{"formula": "bare (110)-oriented tungsten surface", "case": "surface W atom (bonded to 10 W, and to N of the adsorbate; 0.2 Å above the adsorbate-free surface's top heavy atom; one of 3 alike) beside intact adsorbed Zr(NMe2)4, coverage 0.88 per nm²", "xc": "r²SCAN ΔSCF on r²SCAN+rVV10 geometries", "remark": "its lab check passed, but had no case like this; at best metastable, as a reacted form is lower", "W 4f7/2 binding energy (referenced to the Fermi level, calibrated to one measured line) [eV]": 31.27, "ΔBE(W 4f7/2) vs. the substrate peak [eV]": -0.12, "initial-state contribution to the W 4f7/2 core-level shift relative to the substrate peak [eV]": 0.01, "core-hole screening contribution to the W 4f7/2 BE shift relative to the substrate signal [eV]": -0.13}